Computed values

formula  symmetry  case  theory  result
O6Sc3Y (10-1) surface  P21/m, no. 11  outermost layer ScO, subsurface O and, on the other side, outermost layer 2 O, subsurface Y  r2SCAN meta-GGA  surface energy γ̄ (mean of top and bottom surfaces) 1.48 J m-2; energy of occupied surface states above the valence band maximum 0.26 eV; mean tensile surface stress averaged over in-plane directions -1.0 N/m
Y3Mg2RhIr2In  Amm2  (031) surface, ending in MgIn over RhIr2 and, on the other side, ending in Mg over 2 Y  r2SCAN meta-GGA  surface energy γ̄ (mean of top and bottom surfaces) 1.23 J m-2; mean tensile surface stress averaged over in-plane directions 1.9 N/m
Yb3Cu4Ge4  Immm  (001) surface, ending in YbGe2 over Yb and, on the other side, ending in Yb over 2 Cu  r2SCAN meta-GGA  surface energy γ̄ (mean of top and bottom surfaces) 1.28 J m-2; mean tensile surface stress averaged over in-plane directions 0.6 N/m
Al8Fe4Hf (110) surface  I4/mmm, no. 139  outermost layer 2 Fe, subsurface 2 Al and, on the other side, outermost layer 2 Al, subsurface 2 Al and HfFe2  r2SCAN meta-GGA  surface energy γ̄ (mean of top and bottom surfaces) 2.11 J m-2; mean tensile surface stress averaged over in-plane directions 1.1 N/m
niobium pentoxide (Nb2O5)  P1, no. 1  (001) facet, outermost layer 3 O, subsurface O, 3 O and 4 Nb  r2SCAN meta-GGA  surface energy γ̄ (mean of top and bottom surfaces) 0.60 J m-2; energy of occupied surface states above the valence band maximum 0.15 eV; mean tensile surface stress averaged over in-plane directions 2.7 N/m
AlCo2Zr (111) surface  Fm-3m, no. 225  outermost layer Co, subsurface Al and, on the other side, outermost layer Zr, subsurface Co  r2SCAN meta-GGA  surface energy γ̄ (mean of top and bottom surfaces) 2.50 J m-2; mean tensile surface stress averaged over in-plane directions 3.1 N/m
Ge2MgY2 (110) surface  P4/mbm, no. 127  outermost layer 2 Mg, subsurface Y and, on the other side, outermost layer Y, subsurface Ge  r2SCAN meta-GGA  surface energy γ̄ (mean of top and bottom surfaces) 1.46 J m-2; mean tensile surface stress averaged over in-plane directions 0.9 N/m
Cu2LuO4 (11-1) surface  C2/c, no. 15  outermost layer O, subsurface LuO and, on the other side, outermost layer O, subsurface O and 3 Cu  r2SCAN meta-GGA  surface energy γ̄ (mean of top and bottom surfaces) 1.60 J m-2; mean tensile surface stress averaged over in-plane directions 1.1 N/m